| formula | case | method | remark | lowest unoccupied level of the slab (after the step, with any gaseous product gone, relative to vacuum) [eV] |
|---|---|---|---|---|
| Ge(111):H (1 H per top Ge) | etch step (*Ge)GeBr3 + HCl(g) → *GeH + GeBr3Cl(g) (HCl breaking the last Ge-Ge back bond), in-plane cell area of 1.25 nm² | r²SCAN+rVV10 | its k-points omit Γ, so the gap may be too wide | -3.20 |
| Si(110) with each surface Si atom capped by one hydrogen atom | reaction Si-H* + InMe3 → Si-InMe2* + CH4 (ligand exchange on a hydrogen-ended surface), simulation cell of area 1.25 nm² | r²SCAN+rVV10 | its k-points omit Γ, so the gap may be too wide | -3.14 |
| β-Si3N4(0001) with 6.0 NH2 and 6.0 NH per nm² | reaction N-H* + Ge(NMe2)4 → N-Ge(NMe2)3* + HNMe2 (first ligand exchange), 1.50 nm² cell | HSE06-D3(BJ)//r²SCAN+rVV10 | - | -0.86 |
| α-cristobalite SiO2 cut along the (101) plane and hydroxylated to 4.9 Q³ Si–OH groups per nm² | etch step (*CH2)SiF3 + H2O(g) → *CH3 + SiF3(OH)(g) (H2O breaking the last Si-C back bond), in-plane cell area of 1.63 nm² | HSE06-D3(BJ)//r²SCAN+rVV10 | - | -1.23 |
| otherwise Cl-terminated Si(001)-(2×1) | reaction I* + H* → HI(g) (recombinative desorption) at the two atoms of one dimer (Ge-I and Ge-H), simulation cell of area 2.36 nm² | r²SCAN+rVV10 | its k-points omit Γ, so the gap may be too wide | -4.97 |